OH-terminated amorphous Al2O3 (7.2 OH nm⁻²), surface Al atom (bonded to 5 O, and to Cl of the adsorbate; 2.0 Å below the adsorbate-free surface's top heavy atom) beside intact adsorbed ZrCl4, 0.90 nm⁻² coverage by HSE06 ΔSCF on r²SCAN+rVV10 geometries (remark: its lab check passed, but had no case like this; one small patch, and a learned potential made the glass; the surface is metastable, as it has a lower form; its calibration, in a metal, may not carry over; a bond of the surface opens) => core-level Al 2p3/2 binding energy (from the vacuum level of the adsorbate-free surface, calibrated to one measured line) 79.75 eV
clean (110) surface of RuAl, surface Al atom (bonded to 6 Ru and Al, and to O of the adsorbate; 0.1 Å above the adsorbate-free surface's top heavy atom; one of 2 alike) beside intact adsorbed Si(OEt)4, 1.00 nm⁻² coverage by RPBE ΔSCF on r²SCAN+rVV10 geometries (remark: its lab check passed, but had no case like this; its calibration, in a metal, may not carry over; at best metastable, as a reacted form is lower) => core-level Al 2p3/2 binding energy (from the Fermi level, calibrated to one measured line) 72.28 eV
uncovered (111) face of aluminum, surface Al atom (bonded to 6 Al, and to Cl of the adsorbate; 0.4 Å above the adsorbate-free surface's top heavy atom) beside adsorbed atomic Cl, 0.91 nm⁻² coverage by PBEsol ΔSCF on r²SCAN+rVV10 geometries (remark: its lab check passed, but had no case like this) => core-level Al 2p3/2 binding energy (from the Fermi level, calibrated to one measured line) 73.02 eV, core-level Al 2p3/2 binding-energy shift (relative to the substrate's own line) 0.38 eV
clean (110) surface of NiAl, surface Al atom (bonded to 6 Ni and 2 Al, and to C and Al of the adsorbate; 0.3 Å above the adsorbate-free surface's top heavy atom) beside intact adsorbed AlEt3, 1.08 nm⁻² coverage by RPBE ΔSCF on r²SCAN+rVV10 geometries (remark: its lab check passed, but had no case like this; its calibration, in a metal, may not carry over) => core-level Al 2p3/2 binding energy (from the Fermi level, calibrated to one measured line) 72.68 eV
clean (10-10) surface of AlN, surface Al atom (bonded to 3 N, and to C of the adsorbate; 0.1 Å above the adsorbate-free surface's top heavy atom; one of 2 alike) beside reacted GaMe3 (split into CH3Ga (on Al and N) and 2 × CH3 (on Al)), 1.08 nm⁻² coverage by PBEsol ΔSCF on r²SCAN+rVV10 geometries (remark: its lab check passed, but had no case like this; its calibration, in a metal, may not carry over; other products may be lower) => core-level Al 2p3/2 binding energy (from the vacuum level of the adsorbate-free surface, calibrated to one measured line) 77.44 eV
α-cristobalite SiO2(101) slab with single (Q3) silanols at a coverage of 4.9 nm⁻², Al atom (in C4H10AlO; bonded to O and C, and to 2 O of the surface) of the adsorbed product of the step O-H* + AlMe2(OiPr) → O-AlMe(OiPr)* + CH4, 0.61 nm⁻² coverage by r²SCAN ΔSCF on r²SCAN+rVV10 geometries (remark: its lab check passed, but had no case like this; its calibration, in a metal, may not carry over; the product may have lower forms) => core-level Al 2p3/2 binding energy (from the vacuum level of the adsorbate-free surface, calibrated to one measured line) 79.44 eV
hydroxylated m-HfO2(-111) slab with 2.3 singly coordinated and 2.3 bridge-bonded OH groups per nm² of surface, Al atom (bonded to O and 2 C, and to 2 O of the surface) of intact adsorbed AlMe2(OiPr), 0.76 nm⁻² coverage by PBEsol ΔSCF on r²SCAN+rVV10 geometries (remark: its lab check passed, but had no case like this; its calibration, in a metal, may not carry over) => core-level Al 2p3/2 binding energy (from the vacuum level of the adsorbate-free surface, calibrated to one measured line) 78.13 eV
gaseous trimethylaluminium dimer (Al2Me6), Al atom (bonded to 4 C; one of 2 alike), in the isolated-molecule limit by r²SCAN ΔSCF on r²SCAN+rVV10 geometries (remark: its lab check passed, but lacked some of these elements; its calibration, in a metal, may not carry over) => core-level Al 2p3/2 binding energy (from the vacuum level, calibrated to one measured line) 78.97 eV